compound & case & functional & remark & result \\
\hline
fluorine-modified β-Si3N4(10-10), obtained from the clean surface by replacing 4.5 N/nm² with 3 F apiece & 1.32 nm² cell & r2SCAN+rVV10 & a rebuilt layer, which a real surface needn't reach; from a provisional projection & ⟨ICOHP⟩ of intact Si–N back bonds before modification (lifted surface Si bearing 1 added F) -8.91 eV; ICOHP_avg of retained Si–N back bonds following the modification step (lifted surface Si coordinated by 1 introduced F) -8.14 eV \\
AlN(10-10), with one NH2 on each top Al and one H on each top N, after adsorbing 4.3 HF per nm² & 0.93 nm² cell & r2SCAN+rVV10 & from a provisional projection & avg. ICOHP (Al–N back bonds, intact), before modification, surface Al binding 1 added F -5.41 eV; back-bond strength as mean ICOHP after modification, intact Al–N bonds of surface Al bonded to 1 added F -5.38 eV \\
GaN(0001), with OH on three in four of the top Ga atoms and H2O on the rest, after replacing 2.9 OH per nm² by Cl & 1.05 nm² cell & r2SCAN+rVV10 & from a provisional projection; the polar slab has an unscreened field; the starting surface has a lower form & avg. ICOHP (Ga–N back bonds, intact), before modification, surface Ga binding 1 added Cl -5.61 eV; back-bond strength as mean ICOHP after modification, intact Ga–N bonds of surface Ga bonded to 1 added Cl -5.63 eV \\
bare TaN(100) in the cubic structure following oxygen adsorption, 10.4 × 10¹⁴ cm⁻² O added & 0.77 nm² cell & r2SCAN+rVV10 & a rebuilt layer, which a real surface needn't reach; from a provisional projection; r2SCAN+rVV10's magnetism here may be an artefact; the slab may be too thin; the starting surface has a lower form & ⟨ICOHP⟩ of intact Ta–N back bonds before modification (lifted surface Ta bearing 3 added O) -3.90 eV; ICOHP_avg of retained Ta–N back bonds following the modification step (lifted surface Ta coordinated by 3 introduced O) -4.01 eV \\